Calculated properties

* thermal ALD of MoSi2 on Mo/Si-terminated tetragonal MoSi2(110) from MoH2Cp2, then SiCl4, then H2, doses: 10 Pa for 2 s then 100 Pa for 10 s then 100 Pa for 10 s, with 5 s purges: a mean-field microkinetic model on RPBE//rev-vdW-DF2 (worse than guessing on published processes) (remark: this model missed its lab check; the precursor already loosens a ligand as it lands; the model has no sink for the precursor's carbon, so any that stays limits growth; some by-products' volatility is assumed; etching, with solid C favoured; that may be false, as this functional puts deposition too far uphill; etching may be this functional's error) net Mo growth per cycle (400 °C) -0.61 atoms/nm², net Si growth per cycle (400 °C) -1.2 atoms/nm²